Task: estimate the r²SCAN-D4//ωB97X-D3(BJ) result for the gas-phase dissociative electron attachment e⁻ + MnCp(CO)(PF3) → MnCp(CO) + PF3⁻ (remark: not checked against measurements; a ground state's spin is unsure).
Answer: thermodynamic threshold energy at 0 K 1.55 eV

Task: estimate the CCSD(T)//ωB97X-D3(BJ) result for the gas-phase dissociative electron attachment e⁻ + SiMe3(StBu) → SiMe2(StBu)⁻ + CH3 (remark: not checked against measurements).
Answer: thermodynamic threshold energy at 0 K 2.35 eV

Task: estimate the B2GP-PLYP-D3(BJ)//ωB97X-D3(BJ) result for the gas-phase dissociative electron attachment e⁻ + TeCl(OSiMe3) → TeCl⁻ + OSiMe3 (remark: not checked against measurements).
Answer: thermodynamic threshold energy at 0 K 0.66 eV

Task: estimate the PBE0-D3(BJ)//ωB97X-D3(BJ) result for NbCl₅⁻ formation by DEA to NbCl₅·THF with loss of THF in the gas phase (thf: tetrahydrofuran) (remark: not checked against measurements).
Answer: thermodynamic threshold energy at 0 K -2.23 eV

Q: What does CCSD(T)//ωB97X-D3(BJ) give for the gas-phase dissociative ionization e⁻ + BMe2(SiMe3) → BMe(SiMe3)⁺ + CH3 + 2 e⁻ (remark: not checked against measurements)?
A: The thermodynamic threshold energy at 0 K is 10.20 eV.

Q: What does PBE0-D3(BJ)//ωB97X-D3(BJ) give for the gas-phase dissociative ionization e⁻ + Y(NH2)(OiPr)2 → Y(NH2)(OiPr)⁺ + OiPr + 2 e⁻ (remark: not checked against measurements)?
A: The thermodynamic threshold energy at 0 K is 10.04 eV.

Task: estimate the PBE0-D3(BJ)//ωB97X-D3(BJ) result for the gas-phase dissociative electron attachment e⁻ + WCl4(OiPr)2 → WCl4(OiPr)⁻ + OiPr (remark: not checked against measurements).
Answer: thermodynamic threshold energy at 0 K 0.23 eV

Q: What does ωB97M-V//ωB97X-D3(BJ) give for the gas-phase dissociative ionization e⁻ + LaEt2(NH2) → LaEt2⁺ + NH2 + 2 e⁻ (remark: not checked against measurements)?
A: The thermodynamic threshold energy at 0 K is 8.73 eV.

Q: What does r²SCAN-D4//ωB97X-D3(BJ) give for the gas-phase ion-pair formation e⁻ + Co(C2Me2)(CO)2(NO) → Co(C2Me2)(CO)2⁺ + NO⁻ + e⁻ (C2Me2: 2-butyne) (remark: not checked against measurements)?
A: The thermodynamic threshold energy at 0 K is 8.71 eV.

Q: What does ωB97M-V//ωB97X-D3(BJ) give for the gas-phase dissociative ionization e⁻ + Mo(CO)5(NMe3) → Mo(CO)5 + NMe3⁺ + 2 e⁻ (remark: not checked against measurements)?
A: The thermodynamic threshold energy at 0 K is 9.02 eV.

Task: estimate the PBE0-D3(BJ)//ωB97X-D3(BJ) result for the gas-phase dissociative ionization e⁻ + Ta(CH2SiMe3)Cl4 → TaCl4 + CH2SiMe3⁺ (rearranged) + 2 e⁻ (remark: not checked against measurements).
Answer: thermodynamic threshold energy at 0 K 8.97 eV

Task: estimate the ωB97M-V//ωB97X-D3(BJ) result for the gas-phase dissociative ionization e⁻ + Te(NH2)(NEt2) → Te(NH2) + NEt2⁺ (rearranged) + 2 e⁻ (remark: not checked against measurements).
Answer: thermodynamic threshold energy at 0 K 6.87 eV